DFT results

At the hybrid DFT (HSE06) level, a (100)-oriented surface of monoclinic Ni8PtCo2 in #12 (slab thickness = 12.3 Å) (remark: doubtful: the cells may be in different spin or electronic states, so their differences needn't come from the stated change) shows a density of electronic states g(E) within roughly 0.2 eV on either side of the Fermi level of 0.208 states/eV per atom, an electron spin polarization in an energy window around EF of 12.44 % and a highest spin magnetic moment among all atomic sites of 2.385 μ_B.

At the DFT (r2SCAN) level, the (10-10) surface of TiTaAl in P63/mmc (7.9 Å film) shows a density of electronic states g(E) within roughly 0.2 eV on either side of the Fermi level of 0.840 states/eV per atom.

According to DFT (r2SCAN), a (100)-oriented surface of orthorhombic FeZr2Sc in #62 (slab thickness = 9.4 Å) has a density of electronic states g(E) within roughly 0.2 eV on either side of the Fermi level of 1.143 states/eV per atom.

According to DFT-PBEsol, a (100)-oriented surface of tetragonal Pt2HfMgSr in #119 (slab thickness = 6.5 Å) has a density of electronic states g(E) within roughly 0.2 eV on either side of the Fermi level of 0.514 states/eV per atom.